{"compound": "(110) tetragonal Ir4Co surface", "space_group": "I4/m, #87", "system": "film 4.2 angstroms in thickness", "method": "HSE06", "DOS within ~0.2 eV of EF [states/eV per atom]": 0.499, "spin polarisation of the electronic states near the Fermi level [%]": 2.03, "largest local magnetic moment (spin contribution) [μ_B]": 2.434}
{"compound": "TiPdZnAl", "space_group": "F-43m", "system": "(110) surface, 4.4 Å film", "method": "r²SCAN+SOC", "DOS within ~0.2 eV of EF [states/eV per atom]": 0.999}
{"compound": "(010) orthorhombic Ta11Nb surface", "space_group": "Cmmm, #65", "system": "film 7.0 angstroms in thickness", "method": "HSE06", "DOS within ~0.2 eV of EF [states/eV per atom]": 1.008}
{"compound": "(10-11) rhombohedral Cu2Sb3 surface", "space_group": "R-3c, #167", "system": "film 14.0 angstroms in thickness", "method": "LDA", "DOS within ~0.2 eV of EF [states/eV per atom]": 0.427}